{"compound": "AgCl₆InRb₂ double perovskite", "method": "hybrid DFT (HSE06)", "calculated band gap [eV]": 2.4}
{"compound": "IrPt₃", "space_group": "P4/mmm, no. 123", "method": "DFT (r2SCAN)", "calculated band gap [eV]": 0.0}
{"compound": "AuIrTa", "space_group": "Imm2, no. 44", "method": "hybrid DFT (HSE06)", "calculated band gap [eV]": 0.0}
{"compound": "Al₂IrPt", "space_group": "Cmme, no. 67", "method": "HISS", "calculated band gap [eV]": 0.0}
{"compound": "FeNiPt₈", "space_group": "P2/m, no. 10", "method": "DFT (r2SCAN)", "calculated band gap [eV]": 0.0}
{"compound": "CuCdGaS3", "space_group": "Cm", "system": "+1.5% biaxial strain in the (001) plane", "method": "hybrid DFT (HSE06)", "calculated band gap [eV]": 1.4}
{"compound": "AlGaN₃Sc", "space_group": "Imm2, no. 44", "system": "-3% biaxial strain in the (001) plane, other dimensions held", "method": "DFT (PBEsol)", "calculated band gap [eV]": 1.4}
{"compound": "O₂Sn", "space_group": "Pbca, no. 61", "system": "+1.5% biaxial strain in the (001) plane", "method": "CAM-B3LYP", "remark": "doubtful: this method may have relaxed the cell to another structure than the given one", "calculated band gap [eV]": 5.3, "measured": "O2Sn (P42/mnm): band gap = 3.6 eV (n-type)"}
{"compound": "Mg2In2O5", "space_group": "R3m", "method": "TASK", "calculated band gap [eV]": 3.0}
{"compound": "CPbSi₆", "space_group": "P3m1, no. 156", "method": "DFT (r2SCAN)", "calculated band gap [eV]": 0.0}
{"compound": "CaHf₂O₆Pb", "space_group": "Imm2, no. 44", "system": "on the lattice of SrPbHf2O6", "method": "hybrid DFT (HSE06)", "calculated band gap [eV]": 4.5}
{"compound": "Ge₂PbSi₈Sn", "space_group": "P1, no. 1", "method": "MN15", "calculated band gap [eV]": 1.8}
{"compound": "ordered In₀.₇₅Ga₀.₂₅N", "space_group": "R3̄m, no. 166", "method": "HISS", "calculated band gap [eV]": 2.4}
{"compound": "HRhSe₂", "space_group": "Pmn2₁, no. 31", "method": "HSE12", "calculated band gap [eV]": 1.0}
{"compound": "CdCl₈HgPdRb₂", "space_group": "Cm, no. 8", "method": "optB86b-vdW", "calculated band gap [eV]": 1.7}
{"compound": "ordered Sr₀.₅Ba₀.₅O₂", "space_group": "C2, no. 5", "system": "on the lattice of SrCaO4", "method": "DD-r2SCANH", "calculated band gap [eV]": 5.7}